Q: What does r2SCAN+rVV10 give for a bilayer of ZrSSe (Se-Zr-S from the bottom) on ZrSSe (S-Zr-Se from the bottom) with its upper layer shifted 1/6 of the cell's long diagonal from AbC CaB stacking (site labels read bottom to top with capitals for anions, AbC AbC stacking at 1/3) (remark: not checked against measurements)?
A: The energy relative to AbC AbC stacking is 54.19 meV per unit cell and the interlayer spacing between the facing atomic planes is 3.454 Å.

Q: What does r2SCAN+rVV10 give for ZrSSe (S/Zr/Se, bottom to top) atop monolayer HfSe2, AbC CaB stacking (atomic planes listed from the bottom, A/B/C for anions, layers strained to share one in-plane unit cell) (remark: not checked against measurements)?
A: The energy relative to AbC AbC stacking is 78.15 meV per unit cell, the interlayer spacing between the facing atomic planes is 3.648 Å and the electrostatic potential step (vacuum above minus below) is -101.1 mV.

Task: estimate the HSE06-D3(BJ) on r2SCAN+rVV10 geometries result for a vertically stacked bilayer of PtSSe over PtSe2 (PtSSe ordered S-Pt-Se from below) in AbC BcA stacking (atomic planes listed from the bottom, A/B/C for anions, layers strained to share one in-plane unit cell) (remark: not checked against measurements; sensitive to the layer spacing, which this method didn't relax).
Answer: energy relative to AbC AbC stacking 89.03 meV per unit cell

Task: estimate the r2SCAN+rVV10 result for a bilayer of BiTeBr (Te-Bi-Br from the bottom) with its upper layer shifted 1/6 of the cell's long diagonal from AbC CaB stacking (site labels read bottom to top with capitals for anions, AbC AbC stacking at 1/3) (remark: not checked against measurements).
Answer: energy relative to AbC AbC stacking 56.85 meV per unit cell, interlayer spacing between the facing atomic planes 3.636 Å and electrostatic potential step (vacuum above minus below) -1575.7 mV

Task: estimate the optB86b-vdW result for a bilayer of HfSSe (S-Hf-Se from the bottom) midway between AbC AbC and AbC BcA stacking (site letters run upward through the stack, cations lowercase and anions uppercase) (remark: not checked against measurements; sensitive to the choice of valence shells).
Answer: energy relative to AbC AbC stacking 26.86 meV per unit cell and interlayer spacing between the facing atomic planes 3.161 Å

Q: What does HSE06-D3(BJ) on r2SCAN+rVV10 geometries give for a parallel bilayer of CdI2-type ZnI2 midway between AbC AbC and AbC BcA stacking (site letters run upward through the stack, cations lowercase and anions uppercase) (remark: not checked against measurements; sensitive to the layer spacing, which this method didn't relax)?
A: The energy relative to AbC AbC stacking is 22.59 meV per unit cell.

Q: What does r2SCAN+rVV10 give for a bilayer of SnSSe (S-Sn-Se from the bottom) on ZrSe2 with its upper layer shifted 5/12 of the cell's long diagonal from AbC CaB stacking (sites lettered from the bottom, anions in capitals, strained to a common lattice, AbC AbC is at 1/3) (remark: not checked against measurements)?
A: The energy relative to AbC AbC stacking is 12.69 meV per unit cell, the interlayer spacing between the facing atomic planes is 3.089 Å and the electrostatic potential step (vacuum above minus below) is 259.7 mV.

Task: estimate the rev-vdW-DF2 result for a parallel bilayer of CdI2-type ZnBr2 midway between AbC AbC and AbC BcA stacking (site letters run upward through the stack, cations lowercase and anions uppercase) (remark: not checked against measurements; sensitive to the choice of valence shells).
Answer: energy relative to AbC AbC stacking 12.24 meV per unit cell and interlayer spacing between the facing atomic planes 3.363 Å

Q: What does r2SCAN+rVV10 give for a parallel bilayer of MgCl2 on HfS2 with its upper layer shifted 1/6 of the cell's long diagonal from AbC CaB stacking (strain-matched to a common lattice, stacking letters run upward with anion sites capitalized, AbC AbC falls at 1/3) (remark: not checked against measurements)?
A: The energy relative to AbC AbC stacking is 35.37 meV per unit cell, the interlayer spacing between the facing atomic planes is 3.435 Å and the electrostatic potential step (vacuum above minus below) is 84.3 mV.

Q: What does RPA@PBEsol on r2SCAN+rVV10 geometries give for a parallel bilayer of CdCl2 on SnSe2 midway between AbC AbC and AbC BcA stacking (sites lettered from the bottom, anions in capitals, strained to a common lattice) (remark: not checked against measurements; sensitive to the layer spacing, which this method didn't relax)?
A: The energy relative to AbC AbC stacking is 9.97 meV per unit cell.

Task: estimate the r2SCAN+rVV10 result for HfSSe over SnS2 (Se, Hf and S planes from the bottom up) at the AbC AbC/AbC BcA midpoint stacking (atomic planes listed from the bottom, A/B/C for anions, layers strained to share one in-plane unit cell) (remark: not checked against measurements).
Answer: energy relative to AbC AbC stacking 20.30 meV per unit cell, interlayer spacing between the facing atomic planes 3.231 Å and electrostatic potential step (vacuum above minus below) 54.6 mV

Task: estimate the r2SCAN+rVV10 result for SnSSe over HfSe2 (Se, Sn and S planes from the bottom up) at the AbC AbC/AbC BcA midpoint stacking (atomic planes listed from the bottom, A/B/C for anions, layers strained to share one in-plane unit cell) (remark: not checked against measurements).
Answer: energy relative to AbC AbC stacking 19.83 meV per unit cell, interlayer spacing between the facing atomic planes 3.287 Å and electrostatic potential step (vacuum above minus below) -309.4 mV

Q: What does HSE06-D3(BJ) on r2SCAN+rVV10 geometries give for bilayer CdI2 (parallel, AbC BcA stacking) (site letters run upward through the stack, cations lowercase and anions uppercase) (remark: not checked against measurements; sensitive to the layer spacing, which this method didn't relax)?
A: The energy relative to AbC AbC stacking is 3.79 meV per unit cell.

Task: estimate the r2SCAN+rVV10 result for an AbC CaB-derived PtSSe/PtS2 bilayer with the upper PtSSe layer translated by 7/12 of the long diagonal, S-Pt-Se from the bottom (strain-matched to a common lattice, stacking letters run upward with anion sites capitalized, AbC AbC falls at 1/3) (remark: not checked against measurements).
Answer: energy relative to AbC AbC stacking 38.33 meV per unit cell, interlayer spacing between the facing atomic planes 3.069 Å and electrostatic potential step (vacuum above minus below) 713.3 mV

Q: What does r2SCAN+rVV10 give for HfSSe (Se/Hf/S, bottom to top) atop monolayer HfS2, AbC CaB stacking (atomic planes listed from the bottom, A/B/C for anions, layers strained to share one in-plane unit cell) (remark: not checked against measurements)?
A: The energy relative to AbC AbC stacking is 75.34 meV per unit cell, the interlayer spacing between the facing atomic planes is 3.668 Å and the electrostatic potential step (vacuum above minus below) is 47.3 mV.

Q: What does DFT (LDA) give for a vertically stacked bilayer of ZrSSe over SnS2 (ZrSSe ordered S-Zr-Se from below) in AbC BcA stacking (atomic planes listed from the bottom, A/B/C for anions, layers strained to share one in-plane unit cell) (remark: not checked against measurements)?
A: The energy relative to AbC AbC stacking is 28.86 meV per unit cell, the interlayer spacing between the facing atomic planes is 2.913 Å, the electrostatic potential step (vacuum above minus below) is 49.6 mV, the interlayer shear mode of rigid layers is 12.5 cm-1 and the interlayer breathing mode of rigid layers is 34.1 cm-1.